DFT results

r²SCAN+U, with Gd³⁺ and U = 5 eV run on GdHTe (P-6m2), U: 5, valence: 3 finished: r2SCAN+U bandgap with 4f electrons treated as valence = 1.47 eV